DFT results

monoclinic HfO2 in P21/c, no. 14, F(O)-In(Hf) complex, on O bonded to 3 Hf at 2.08 Å on average, magnetization 1 μB per cell at charge -1 and 0 μB per cell at charge -2 by hybrid DFT (HSE06) (remark: one charge is never the lowest (negative U); it has rearranged away from the named sites; the host also self-traps holes; such energies were too low in their lab check) -> vertical luminescence energy for valence-band hole capture, initial defect charge -2 2.35 eV
HfZrO4 in Pc, no. 7, Sb(Hf) defect, total magnetization (μB): 1 for q = 0, 0 for q = -1 by DD-r2SCAN (remark: one charge is never the lowest (negative U); such values missed their lab check) -> vertical emission energy for radiative electron capture at charge state 0 1.74 eV, vertical electron photoionization energy of the defect in charge state -1 4.19 eV
beta-Si3N4, Si(N)-H(i) complex, on N bonded to 3 Si at 1.74 Å on average, magnetization 1 μB per cell at charge -1 and 0 μB per cell at charge -2, not the lowest-energy form at charge -2 by hybrid DFT (HSE06) (remark: one charge is never the lowest (negative U); the pair isn't bound at some charges; such energies were too low in their lab check) -> vertical emission energy for radiative electron capture at charge state -1 0.32 eV, vertical electron photoionization energy of the defect in charge state -2 2.50 eV, vertical luminescence energy for valence-band hole capture, initial defect charge -2 3.27 eV, vertical photoionization energy for hole emission from charge state -1 5.45 eV
diamond cubic Si in Fd-3m, no. 227, Al(Si)-S(Si) complex, total magnetization (μB): 0 for q = +1, 1 for q = 0 by DD-r2SCAN (remark: such values missed their lab check) -> vertical emission energy for radiative electron capture at charge state +1 0.25 eV, vertical electron photoionization energy of the defect in charge state 0 0.62 eV, vertical luminescence energy for valence-band hole capture, initial defect charge 0 0.52 eV, vertical photoionization energy for hole emission from charge state +1 0.89 eV
4H-SiC in P63mc, no. 186, Mg(Si)-C(i) complex, Si k-site, spin moment 0 μB at q = +2, 1 μB at q = +1, not the ground-state structure at q = +1 but a metastable one by DFT (r2SCAN) (remark: the same atoms are lower as another defect; such energies were too low in their lab check) -> vertical emission energy for radiative electron capture at charge state +2 1.54 eV, vertical electron photoionization energy of the defect in charge state +1 2.45 eV, vertical luminescence energy for valence-band hole capture, initial defect charge +1 0.16 eV, vertical photoionization energy for hole emission from charge state +2 1.07 eV
wurtzite GaN in P63mc, no. 186, Ca(Ga)-Cd(Ga) complex, total magnetization (μB): 0 for q = 0, 1 for q = -1 by HISS (remark: the spin is unsure; may be a broken-symmetry spin state; such values missed their lab check) -> vertical emission energy for radiative electron capture at charge state 0 2.56 eV, vertical electron photoionization energy of the defect in charge state -1 3.99 eV, vertical luminescence energy for valence-band hole capture, initial defect charge -1 0.06 eV, vertical photoionization energy for hole emission from charge state 0 1.50 eV
rutile TiO2 in P42/mnm, no. 136, Tc(Ti) defect, total magnetization (μB): 0 for q = +3, 1 for q = +2 by hybrid DFT (HSE06) (remark: depends on the cell's size; such energies were too low in their lab check) -> vertical emission energy for radiative electron capture at charge state +3 1.45 eV, vertical electron photoionization energy of the defect in charge state +2 3.27 eV
wurtzite AlN in P63mc, no. 186, B(Al)-v(N) complex, total magnetization (μB): 0 for q = +1, 1 for q = 0 by DFT (r2SCAN) (remark: such energies were too low in their lab check) -> vertical emission energy for radiative electron capture at charge state +1 0.17 eV, vertical electron photoionization energy of the defect in charge state 0 1.93 eV, vertical luminescence energy for valence-band hole capture, initial defect charge 0 2.98 eV, vertical photoionization energy for hole emission from charge state +1 4.74 eV
monoclinic ZrO2 in P21/c, Ag on Zr's site, net spin 1 μB at charge +2 and 0 μB at charge +1, in a metastable form at charge +1 by DFT (r2SCAN) (remark: the same atoms are lower as another defect; one charge would lose its carrier to a band; such energies were too low in their lab check) -> vertical emission energy for radiative electron capture at charge state +2 3.56 eV
zincblende GaP in F-43m, no. 216, Os(Ga) defect, total magnetization (μB): 0 for q = +1, 1 for q = 0 by DFT (r2SCAN) (remark: such energies were too low in their lab check) -> vertical emission energy for radiative electron capture at charge state +1 0.90 eV, vertical electron photoionization energy of the defect in charge state 0 1.24 eV, vertical luminescence energy for valence-band hole capture, initial defect charge 0 0.61 eV, vertical photoionization energy for hole emission from charge state +1 0.95 eV
alpha-Al2O3, C(Al)-v(O) complex, total magnetization (μB): 1 for q = +2, 0 for q = +1 by hybrid DFT (HSE06) (remark: one charge is never the lowest (negative U); a lower electronic state was found; such energies were too low in their lab check) -> vertical emission energy for radiative electron capture at charge state +2 2.16 eV, vertical electron photoionization energy of the defect in charge state +1 7.86 eV, vertical luminescence energy for valence-band hole capture, initial defect charge +1 0.25 eV, vertical photoionization energy for hole emission from charge state +2 5.95 eV